Calculated properties

DFT (PBE) run on CeYCu2Zn2P4 (space group Pc, No. 7), superlattice with 2/2 periodicity finished: mean distance from Ce to its 12 nearest neighbours = 3.117 Å, mean distance from Y to its 12 nearest neighbours = 3.104 Å